Task: estimate the r²SCAN on r²SCAN+rVV10 geometries result for a surface Zn atom (bonded to 3 O, and to Cl of the adsorbate; 1.1 Å below the adsorbate-free surface's top heavy atom; one of 3 alike) beside reacted SiMe3Cl (split into C3H9FSi (with F from the slab, with no bond to the surface) and Cl (on Zn)) on fluorinated wurtzite ZnO(0001), with 5.6 bridging F per nm² (at a coverage of 0.92/nm²) (remark: the slab has an unscreened polarization field; other products may be lower).
Answer: Bader effective charge of zinc in the ground state 1.32 e, Bader charge of Zn with the core hole (hole charge included) 1.88 e and spread of initial-state Zn 2p3/2 binding-energy shifts over like sites (maximum minus minimum) 0.09 eV